First-principles data

interstitial O at the asymmetric 52.2° grain boundary (3 -4 0)/(2 -11 10) (Σ75) in fcc Ir, site ranked 120 of 132 from the most stable by a learned potential, 0.9 solute atoms per nm² | LAK + Landauer transport (remark: the same calculation in r2SCAN missed its lab check on pure metals' clean boundaries) | excess specific resistance relative to the clean boundary: 0.061 fΩ m² | resistance-area product: 0.677 fΩ m² | average reflection probability R for electrons incident from the (3 -4 0) grain: 57.7 % | average reflection probability R for electrons incident from the (2 -11 10) grain: 57.0 % | ballistic Landauer conductance per unit area: 0.8476 ×10¹⁵ S/m²